Computed values

At the PW91 level, orthorhombic tungsten diphosphide (-2.4% uniaxial strain parallel to [100]) shows a DOS near EF (about ±0.2 eV) of 0.161 states/eV per atom.